Simulation summary

1. orthorhombic titanium disilicide (TiSi2) (Fddd), migration of the hydrogen interstitial, a < b < c setting, highest TS for (001) in-plane diffusion, H coordination 2 Si + 1 Ti: r2SCAN minimum H-Si distance 1.66 Å, minimum H-Ti distance 1.80 Å, H offset from the nearest ideal Si position 1.43 Å, H jump distance 1.31 Å